{"compound": "an N vacancy near the interface of Al2SiO5 on GaN(0001)", "system": "0.8 Å into the GaN from interface 2, the N face, (000-1), of GaN against Al2SiO5, at a site bonded to 3 Ga + 1 Si", "method": "hybrid DFT (HSE06)", "remark": "one site in one model; a metastable level; includes a wider rearrangement of the stack; this method missed its lab check", "Et − Ev (+2/+1), a-Al2SiO5 [eV]": 1.65, "E_CBM(a-Al2SiO5) − ε(+2/+1) [eV]": 4.06}